Simulation summary

| Crystal | Space group | Case | Functional | Remark | Result |
|---|---|---|---|---|---|
| zinc-blende GaP | F-43m | vacancy of P next to interstitial H, charge 0, atom: P with 4 Ga at 2.37 to 2.41 Å, 3.7 Å from the defect | HSE06 ΔSCF on r2SCAN geometries | such values missed their lab check, which had only other elements; one k-point can split like atoms by about 0.3 eV | core-level P 2p binding-energy shift (relative to the perfect crystal) 0.13 eV |
| InP | - | H at an interstitial site adjacent to a P antisite on the In site, charge +1, atom: P with 3 P at 2.26 Å, part of the defect | PBEsol ΔSCF on r2SCAN geometries | such values missed their lab check, which had only other elements; one k-point can split like atoms by about 0.3 eV | core-level P 2p binding-energy shift (relative to the perfect crystal) 1.90 eV |
| zinc-blende ZnS | F4̄3m | substitutional P impurity at the S site, charge +3, atom: P with 2 S at 2.17 to 2.18 Å and 2 Zn at 2.35 to 2.47 Å, part of the defect | HSE06 ΔSCF on r2SCAN geometries | such values missed their lab check, which had only other elements | core-level P 2p binding-energy shift (relative to P on S's site at charge -1) 4.83 eV |
| sinoite (Si₂N₂O) | - | substitutional P impurity at the Si site adjacent to a substitutional P impurity at the Si site, charge -2, atom: P with 3 N at 1.53 to 1.70 Å and 1 O at 1.60 Å, part of the defect | HSE06 ΔSCF on r2SCAN geometries | such values missed their lab check, which had only other elements | core-level P 2p binding-energy shift (relative to P on Si's site at charge +1) -2.95 eV |
| zircon-type HfSiO₄ | - | H at an interstitial site adjacent to a substitutional P impurity at the Si site, charge -2, atom: P with 3 O at 1.57 to 1.60 Å and 1 Si at 2.30 Å, part of the defect | HSE06 ΔSCF on r2SCAN geometries | such values missed their lab check, which had only other elements | core-level P 2p binding-energy shift (relative to P on Si's site at charge +1) -3.04 eV |
| 2H-MoS₂ | P6₃/mmc | substitutional P impurity at the S site adjacent to a substitutional F impurity at the S site, 2H polytype, at the measured lattice, charge 0, atom: P with 3 Mo at 2.41 to 2.44 Å and 1 S at 3.12 Å, part of the defect | r2SCAN ΔSCF | such values missed their lab check, which had only other elements | core-level P 2p binding-energy shift (relative to P on S's site at charge -1) 0.45 eV; initial-state part of the P 2p shift (relative to P on S's site at charge -1) 0.46 eV; final-state (screening) part of the P 2p shift (relative to P on S's site at charge -1) -0.01 eV |